N$_{2}$O on Si$_{0.5}$Ge$_{0.5}$(100)-(2×1):H, one H on every dimer atom, coverage 0.82 per nm², intact | r2SCAN+rVV10 (remark: one random arrangement of the alloy; at best metastable, as a reacted form is lower in r2SCAN+rVV10) | Bader net charge on the adsorbed molecule or its fragments: -0.03 e | vacuum level shift ΔE$_{vac}$ due to adsorption: 0.03 eV
GeH$_{4}$ adsorbate on chlorinated P2_1/c HfO$_{2}$($\bar{1}$11), 2.3 terminal and 6.9 bridging Cl nm⁻², coverage 0.76 per nm², intact | r2SCAN+rVV10 | Bader net charge on the adsorbed molecule or its fragments: 0.01 e | vacuum level shift ΔE$_{vac}$ due to adsorption: -0.04 eV
atomic H adsorbate on Si-terminated t-MoSi$_{2}$(112) with 16.9 preadsorbed Si/nm², 1.24 nm² cell | rev-vdW-DF2 (remark: the surface itself rearranges; the layer rearranges into a lower form than its reference; the layer has a lower arrangement that the search missed) | net adsorbate charge (Bader partitioning of the electron density): -0.63 e | Δφ on adsorption: -0.20 eV | harmonic ν$_{max}$ of the adsorbate: 2044 cm^-1
HNO$_{3}$/Cu(111), clean surface, coverage 1.14 per nm², intact | r2SCAN+rVV10 (remark: at best metastable, as a reacted form is lower in r2SCAN+rVV10) | Bader net charge on the adsorbed molecule or its fragments: -1.17 e | ΔΦ: -0.03 eV
adsorbed CH$_{2}$CHCHC on Rh(211) | rev-vdW-DF2 | net adsorbate charge (Bader partitioning of the electron density): -0.40 e | work-function difference between the surface with and without the adsorbate, one adsorbate per 1.07 nm²: -0.44 eV | harmonic ν$_{max}$ of the adsorbate: 3029 cm^-1
Ti(N(CH$_{3}$)$_{2}$)Cl$_{2}$(ads) on TiN(100) (N/Ti termination) | rev-vdW-DF2 | net adsorbate charge (Bader partitioning of the electron density): -0.27 e | work-function difference between the surface with and without the adsorbate, one adsorbate per 1.07 nm²: 0.26 eV | harmonic ν$_{max}$ of the adsorbate: 3047 cm^-1
1,2,4-triazole adsorbed on W(110), with half a layer of O in threefold hollows (2×1), coverage 0.88 per nm², intact | r2SCAN+rVV10 (remark: at best metastable, as a reacted form is lower in r2SCAN+rVV10) | Bader net charge on the adsorbed molecule or its fragments: 0.08 e | ΔΦ: -0.58 eV
benzaldehyde adsorbed on bare monoclinic WO3(001), coverage 0.92 per nm², intact | r2SCAN+rVV10 | Bader net charge on the adsorbed molecule or its fragments: 0.09 e | vacuum level shift ΔE$_{vac}$ due to adsorption: -1.59 eV
adsorbed CH$_{3}$CC on Ru(10$\bar{1}$1) | rev-vdW-DF2 | net adsorbate charge (Bader partitioning of the electron density): -0.64 e | work-function difference between the surface with and without the adsorbate, one adsorbate per 0.93 nm²: -0.42 eV | harmonic ν$_{max}$ of the adsorbate: 3020 cm^-1
CO on α-cristobalite SiO$_{2}$ (101) with 4.9 CH$_{3}$ groups bonded to Si per square nanometre, coverage 0.61 per nm², intact | r2SCAN+rVV10 (remark: at best metastable, as a reacted form is lower in r2SCAN+rVV10) | Bader net charge on the adsorbed molecule or its fragments: 0.00 e | vacuum level shift ΔE$_{vac}$ due to adsorption: 0.01 eV
C$_{2}$H$_{4}$ on fluorinated β-Ga$_{2}$O$_{3}$(010) (2.9 terminal F and 8.7 bridging F per nm²), coverage 0.73 per nm², intact | r2SCAN+rVV10 (remark: the surface is metastable, as it has a lower form; a bond of the surface opens) | Bader net charge on the adsorbed molecule or its fragments: 0.28 e | vacuum level shift ΔE$_{vac}$ due to adsorption: -0.47 eV
cyclo[CH2CH2CHCHCH] adsorbed on Ru/Si-terminated CsCl-type RuSi(110) | rev-vdW-DF2 | net adsorbate charge (Bader partitioning of the electron density): -0.23 e | work-function difference between the surface with and without the adsorbate, one adsorbate per 0.97 nm²: -0.73 eV | harmonic ν$_{max}$ of the adsorbate: 3080 cm^-1